{"formula": "Hf2Ti2NbN5", "sg": "R-3m", "case": "+2.4% biaxial strain in the (0001) plane, other dimensions held", "xc": "HSE", "calculated energy gap [eV]": 0.00}
{"formula": "γ′-Cu3Al", "xc": "r²SCAN", "electronic DOS in a window of about ±0.2 eV centered on the Fermi energy [states/eV per atom]": 0.300}
{"formula": "rhombohedral RbGdTe2", "sg": "R-3m, No. 166", "xc": "GGA-PBEsol", "E_form [eV atom⁻¹]": -1.39}
{"formula": "orthorhombic SnCl3Br", "sg": "Pmn2_1, No. 31", "case": "at a pressure of 0.5 GPa", "xc": "DD-r2SCANH", "calculated lowest direct band-gap energy E_dir [eV]": 6.287}
{"formula": "α-As2Te3", "sg": "C2/m", "case": "+1.5% shear strain between [001] and [010]", "xc": "DFT-LDA", "calculated energy gap [eV]": 0.41, "observed": "unstrained As2Te3 (C2/m): band gap 1.0 eV (298 K)"}
{"formula": "cubic TiTaFeCo", "sg": "F-43m, No. 216", "xc": "LDA (VWN)", "electronic DOS in a window of about ±0.2 eV centered on the Fermi energy [states/eV per atom]": 1.182, "Fermi-surface average of vF [10⁵ m/s]": 2.714, "spin polarisation of the electronic states near the Fermi level [%]": 7.57, "largest local magnetic moment (spin contribution) [μB]": 0.719}
{"formula": "D022 Pd3In", "case": "-2% isotropic strain within the (001) plane", "xc": "DFT-LDA", "electronic DOS in a window of about ±0.2 eV centered on the Fermi energy [states/eV per atom]": 0.540, "Fermi-surface average of vF [10⁵ m/s]": 5.197}
{"formula": "triclinic C26H26I2N2S3", "sg": "P-1, No. 2", "xc": "rVV10", "density [g/cm^3]": 1.860, "avg. NN distance rNN [Å]": 1.219, "lattice parameter a [Å]": 8.614, "lattice constant b [Å]": 12.99, "unit cell dimension c [Å]": 13.23, "I-site bond distance averaged over the first neighbor shell [Å]": 2.098}
{"formula": "CrAu3", "sg": "I4/mmm", "xc": "mBEEF", "electronic DOS in a window of about ±0.2 eV centered on the Fermi energy [states/eV per atom]": 0.349, "spin polarisation of the electronic states near the Fermi level [%]": 13.09, "largest local magnetic moment (spin contribution) [μB]": 3.915}
{"formula": "tetragonal MnCoAl", "sg": "I4mm, No. 107", "case": "at the lattice parameters of MnCoGa", "xc": "WC", "electronic DOS in a window of about ±0.2 eV centered on the Fermi energy [states/eV per atom]": 0.956, "Fermi-surface average of vF [10⁵ m/s]": 2.138, "spin polarisation of the electronic states near the Fermi level [%]": -41.95, "largest local magnetic moment (spin contribution) [μB]": 2.509}
{"formula": "tetragonal Y3RhZn2", "sg": "P4/mmm, No. 123", "xc": "r²SCAN", "volume [Å³ per atom]": 21.7}
{"formula": "monoclinic Mg2AgGaSeO3", "sg": "Cm, No. 8", "xc": "r²SCAN", "density [g/cm^3]": 4.918, "avg. NN distance rNN [Å]": 2.018, "lattice parameter a [Å]": 7.267, "lattice constant b [Å]": 7.769, "unit cell dimension c [Å]": 5.334, "β angle of the conventional unit cell [degrees]": 127.6}
{"formula": "cubic tribarium tungstate (Ba3WO6)", "sg": "Fm-3m, No. 225", "case": "at a pressure of 15 GPa", "xc": "GGA-PBEsol", "remark": "doubtful", "hole effective mass (harmonic mean over directions) [m0]": 0.635}
{"formula": "rhombohedral GaIn4AsP4", "sg": "R3m, No. 160", "xc": "PET-OMat-S (machine-learned potential)", "single-crystal elastic constant C44 [GPa]": 27.61, "Poisson's ratio νH in the Hill approximation": 0.273, "empirically predicted hardness HV [GPa]": 4.730, "polycrystalline longitudinal elastic wave velocity vl [km/s]": 4.639, "polycrystalline transverse sound velocity [km/s]": 2.592, "ΘD (elastic) [K]": 290.3}
{"formula": "trigonal InBN2", "sg": "P3m1, No. 156", "case": "at the lattice parameters of GaBN2", "xc": "GGA-PBEsol", "calculated lowest direct band-gap energy E_dir [eV]": 1.516}
{"formula": "Ca2TiO4", "sg": "P4122", "case": "+1.5% uniaxial strain along [001], other dimensions held", "xc": "GGA-PBEsol", "hole effective mass (harmonic mean over directions) [m0]": 1.990, "energy difference ΔE with respect to the unstrained lattice [meV per atom]": 0.809, "uniaxial stress σ (positive in tension) [GPa]": 1.732}